First-principles data

r2SCAN predicts that polar orthorhombic (Pca21) HfO2 with Mg on 6.25% of the cation sites and compensating vacancies on 3.12% of the O sites ((111) film at +2% biaxial strain, one quasi-random Hf30Mg2O62 cell, single domain, axis 1 the long one and 3 along the polarization as counted from fluorite) (remark: not checked against measurements) has an elastic constant C44 of 70 GPa, an elastic constant C55 of 56 GPa and an elastic constant C66 of 88 GPa.
r2SCAN+rVV10 predicts that HfO₂ (polar orthorhombic Pca2₁) doped with Sc on 6.25% of the cation sublattice and charge-balanced by vacancies on 1.56% of O sites ((111) film with εxx = εyy = -3% in the film plane, one quasirandom Hf₃₀Sc₂O₆₃ supercell, monodomain, index 1 for the long axis, index 3 for the polarization direction relative to fluorite) (remark: not checked against measurements) has an elastic constant C44 of 94 GPa, an elastic constant C55 of 101 GPa and an elastic constant C66 of 140 GPa.
PBEsol predicts that Ti-doped polar orthorhombic Hf₀.₅Zr₀.₅O₂ (Pca2₁) with Ti on 12.5% of cation sites ((001) film with εxx = εyy = +2% in the film plane, one quasirandom Hf₁₄Zr₁₄Ti₄O₆₄ supercell, monodomain, index 1 for the long axis, index 3 for the polarization direction relative to fluorite) (remark: not checked against measurements) has an elastic constant C44 of 74 GPa, an elastic constant C55 of 36 GPa and an elastic constant C66 of 86 GPa.
PBEsol gives polar Pca2₁ HfO₂ with cation-site V and anion-site N fractions of 3.12% and 1.56% respectively (at zero stress, single quasirandom Hf₃₁VO₆₃N supercell without domain walls, tensor axes: 1 long axis, 3 along P (P = 0 in fluorite)) (remark: not checked against measurements) an elastic constant C44 of 86 GPa, an elastic constant C55 of 79 GPa and an elastic constant C66 of 126 GPa.
LDA predicts that ZrO₂ in the polar orthorhombic Pca2_1 structure with Al replacing 6.25% and Gd replacing 6.25% of the cations, charge-balanced by vacancies on 3.12% of the O sites (at zero stress, single quasirandom Zr₂₈Al₂Gd₂O₆₂ supercell without domain walls, tensor axes: 1 long axis, 3 along P (P = 0 in fluorite)) (remark: not checked against measurements; a more distorted form of the stress-free polar phase is lower) has an elastic constant C44 of 71 GPa, an elastic constant C55 of 58 GPa and an elastic constant C66 of 102 GPa.
PBEsol gives the ferroelectric orthorhombic phase of ZrO₂ with 12.5% Ce on cation sites, the dopants in a cluster of adjacent sites (fully relaxed (zero stress), Zr₂₈Ce₄O₆₄ supercell, single ferroelectric domain, Voigt axes 1 ∥ long lattice vector and 3 ∥ P counted from fluorite) (remark: not checked against measurements) an elastic constant C44 of 76 GPa, an elastic constant C55 of 73 GPa and an elastic constant C66 of 105 GPa.
PBEsol predicts that polar orthorhombic ZrO₂ (S.G. 29, Pca21), 1.56% O site vacancies, uncompensated (fully relaxed (zero stress), Zr₃₂O₆₃ supercell, single ferroelectric domain, Voigt axes 1 ∥ long lattice vector and 3 ∥ P counted from fluorite) (remark: not checked against measurements) has an elastic constant C44 of 81 GPa, an elastic constant C55 of 85 GPa and an elastic constant C66 of 121 GPa.
r2SCAN gives Ge-doped polar orthorhombic ZrO₂ (Pca2₁) with Ge on 6.25% of cation sites ((001) film with εxx = εyy = 0% in the film plane, one quasirandom Zr₃₀Ge₂O₆₄ supercell, monodomain, index 1 for the long axis, index 3 for the polarization direction relative to fluorite) (remark: not checked against measurements) an elastic constant C44 of 77 GPa, an elastic constant C55 of 52 GPa and an elastic constant C66 of 93 GPa.
PBEsol gives HfO₂ (polar orthorhombic Pca2₁) doped with Ba on 3.12% of the cation sublattice and charge-balanced by vacancies on 1.56% of O sites ((001) film with εxx = εyy = -3% in the film plane, one quasirandom Hf₃₁BaO₆₃ supercell, monodomain, index 1 for the long axis, index 3 for the polarization direction relative to fluorite) (remark: not checked against measurements) an elastic constant C44 of 93 GPa, an elastic constant C55 of 100 GPa and an elastic constant C66 of 142 GPa.
LDA predicts that Sc/Nb co-substituted Pca2₁ HfO₂ (Sc on 3.12% of cation sites, Nb on 3.12% of cation sites) (at zero stress, single quasirandom Hf₃₀ScNbO₆₄ supercell without domain walls, tensor axes: 1 long axis, 3 along P (P = 0 in fluorite)) (remark: not checked against measurements) has an elastic constant C44 of 95 GPa, an elastic constant C55 of 101 GPa and an elastic constant C66 of 143 GPa.
r2SCAN gives Y/Ta co-substituted Pca2₁ HfO₂ (Y on 6.25% of cation sites, Ta on 6.25% of cation sites) ((001) film with εxx = εyy = -2% in the film plane, one quasirandom Hf₂₈Y₂Ta₂O₆₄ supercell, monodomain, index 1 for the long axis, index 3 for the polarization direction relative to fluorite) (remark: not checked against measurements) an elastic constant C44 of 98 GPa, an elastic constant C55 of 103 GPa and an elastic constant C66 of 152 GPa.
LDA gives HfO₂ (polar orthorhombic Pca2₁) doped with Be on 3.12% of the cation sublattice and charge-balanced by vacancies on 1.56% of O sites ((111) film with εxx = εyy = +2% in the film plane, one quasirandom Hf₃₁BeO₆₃ supercell, monodomain, index 1 for the long axis, index 3 for the polarization direction relative to fluorite) (remark: not checked against measurements) an elastic constant C44 of 83 GPa, an elastic constant C55 of 64 GPa and an elastic constant C66 of 106 GPa.
LDA gives Sc/Ta co-substituted Pca2₁ HfO₂ (Sc on 6.25% of cation sites, Ta on 6.25% of cation sites) (at zero stress, single quasirandom Hf₂₈Sc₂Ta₂O₆₄ supercell without domain walls, tensor axes: 1 long axis, 3 along P (P = 0 in fluorite)) (remark: not checked against measurements) an elastic constant C44 of 95 GPa, an elastic constant C55 of 100 GPa and an elastic constant C66 of 142 GPa.
r2SCAN predicts that polar orthorhombic (Pca21) ZrO2 with Zn on 6.25% of the cation sites and compensating vacancies on 3.12% of the O sites (stress-free, one quasi-random Zr30Zn2O62 cell, single domain, axis 1 the long one and 3 along the polarization as counted from fluorite) (remark: not checked against measurements) has an elastic constant C44 of 66 GPa, an elastic constant C55 of 63 GPa and an elastic constant C66 of 84 GPa.
r2SCAN gives Hf₀.₅Zr₀.₅O₂ (polar orthorhombic Pca2₁) doped with Ca on 6.25% of the cation sublattice and charge-balanced by vacancies on 3.12% of O sites ((111) film with εxx = εyy = -2% in the film plane, one quasirandom Hf₁₅Zr₁₅Ca₂O₆₂ supercell, monodomain, index 1 for the long axis, index 3 for the polarization direction relative to fluorite) (remark: not checked against measurements) an elastic constant C44 of 85 GPa, an elastic constant C55 of 73 GPa and an elastic constant C66 of 105 GPa.
LDA gives polar orthorhombic (Pca21) HfO2 ((001) film at +2% biaxial strain, single domain, axis 1 the long one and 3 along the polarization as counted from fluorite) (remark: not checked against measurements) an elastic constant C44 of 93 GPa, an elastic constant C55 of 88 GPa and an elastic constant C66 of 125 GPa.
LDA predicts that ZrO₂ (polar orthorhombic Pca2₁) doped with Ba on 9.38% of the cation sublattice and charge-balanced by vacancies on 4.69% of O sites (at zero stress, single quasirandom Zr₂₉Ba₃O₆₁ supercell without domain walls, tensor axes: 1 long axis, 3 along P (P = 0 in fluorite)) (remark: not checked against measurements; the polar phase is strongly distorted) has an elastic constant C44 of 71 GPa, an elastic constant C55 of 43 GPa and an elastic constant C66 of 59 GPa.
HSE06 gives polar orthorhombic (Pca21) Hf0.5Zr0.5O2 with Mn on 6.25% of the cation sites and compensating vacancies on 3.12% of the O sites (stress-free, one quasi-random Hf15Zr15Mn2O62 cell, single domain, axis 1 the long one and 3 along the polarization as counted from fluorite) (remark: not checked against measurements) an elastic constant C44 of 81 GPa, an elastic constant C55 of 72 GPa and an elastic constant C66 of 107 GPa.
r2SCAN predicts that polar orthorhombic (Pca2_1) Hf₀.₅Zr₀.₅O₂, Y on 6.25% of cation sites, compensating O vacancies on 1.56% of O sites, uncompensated O vacancies on 3.12% of O sites (at zero stress, single quasirandom Hf₁₅Zr₁₅Y₂O₆₁ supercell without domain walls, tensor axes: 1 long axis, 3 along P (P = 0 in fluorite)) (remark: not checked against measurements) has an elastic constant C44 of 82 GPa, an elastic constant C55 of 73 GPa and an elastic constant C66 of 109 GPa.
r2SCAN+rVV10 gives polar orthorhombic (Pca21) HfO2 with In on 12.5% of the cation sites and Nb on 12.5% of the cation sites (stress-free, one quasi-random Hf24In4Nb4O64 cell, single domain, axis 1 the long one and 3 along the polarization as counted from fluorite) (remark: not checked against measurements) an elastic constant C44 of 91 GPa, an elastic constant C55 of 87 GPa and an elastic constant C66 of 128 GPa.
r2SCAN gives HfO₂ in the polar orthorhombic Pca2_1 structure with Gd replacing 12.5% and Ge replacing 6.25% of the cations, charge-balanced by vacancies on 3.12% of the O sites (at zero stress, single quasirandom Hf₂₆Gd₄Ge₂O₆₂ supercell without domain walls, tensor axes: 1 long axis, 3 along P (P = 0 in fluorite)) (remark: not checked against measurements) an elastic constant C44 of 67 GPa, an elastic constant C55 of 61 GPa and an elastic constant C66 of 90 GPa.
r2SCAN+rVV10 gives Si-doped polar orthorhombic HfO₂ (Pca2₁) with Si on 6.25% of cation sites ((001) film with εxx = εyy = -2% in the film plane, one quasirandom Hf₃₀Si₂O₆₄ supercell, monodomain, index 1 for the long axis, index 3 for the polarization direction relative to fluorite) (remark: not checked against measurements) an elastic constant C44 of 94 GPa, an elastic constant C55 of 81 GPa and an elastic constant C66 of 132 GPa.
r2SCAN+rVV10 predicts that the polar o-phase of Hf₀.₅Zr₀.₅O₂ (Pca2_1) with Ge substituting 3.12% of the cations and 3.12% of the O sites left vacant without charge compensation (at zero stress, single quasirandom Zr₁₆Hf₁₅GeO₆₂ supercell without domain walls, tensor axes: 1 long axis, 3 along P (P = 0 in fluorite)) (remark: not checked against measurements) has an elastic constant C44 of 87 GPa, an elastic constant C55 of 86 GPa and an elastic constant C66 of 118 GPa.
r2SCAN+rVV10 gives o-ZrO₂ (Pca2₁, polar) (biaxially strained (-3%) (011) film, monodomain state, direction 1 the long axis and direction 3 the polar axis, with P measured from fluorite) (remark: not checked against measurements) an elastic constant C44 of 85 GPa, an elastic constant C55 of 102 GPa and an elastic constant C66 of 143 GPa.